formula & space group & system & method & relative DMFT spectral weight of the magnetic ions at the poorer gap edge (taken as 0 for no gap or a gap set by a wide band) [%] \\
\hline
Sr2TiVN4 & P4mm & double counting: following, bands: r2scan, kelvin: 600 & r2SCAN+DMFT at 600 K & 0.00 \\